{"formula": "yttrium nitride (YN)", "sg": "P63/mmc", "case": "initialized in the P63/mmc phase", "xc": "DFT-PBE", "calculated band gap [eV]": 0.73, "measured": "YN (Fm-3m): band gap 1.5 eV"}